[DFT-r2SCAN] La2Rh2Zn15 (R-3m, rhombohedral): heat of formation = -0.36 eV/atom
[r2SCAN+U] Ba4NiTa10O30 (C2, monoclinic): heat of formation = -3.24 eV/atom
[DFT-r2SCAN] NdRh2Si2 (I4/mmm, tetragonal): heat of formation = -1.16 eV/atom
[DFT-r2SCAN] La4In3Sn (I4/mmm, tetragonal): heat of formation = -0.67 eV/atom
[DFT-r2SCAN] TaIr2 (C2/m, monoclinic): heat of formation = -0.66 eV/atom
[DFT-r2SCAN] Y3PtSe2 (Fddd): heat of formation = -1.80 eV/atom
[DFT-r2SCAN] La3Co2Ga4 (C2/m, monoclinic): heat of formation = -0.48 eV/atom
[DFT-r2SCAN] Sc4Mg3In (R-3m, rhombohedral): heat of formation = -0.20 eV/atom
[DFT-r2SCAN] Nd3Tl (Pm-3m, cubic): heat of formation = -0.29 eV/atom
[DFT-r2SCAN] ordered CuSe0.5S1.5 (Pm, monoclinic): heat of formation = -0.16 eV/atom
[DFT-r2SCAN] La2AlSn8 (P4/mmm, tetragonal): heat of formation = -0.31 eV/atom
[DFT-r2SCAN] Hf4NS5 (C2/m, monoclinic): heat of formation = -1.73 eV/atom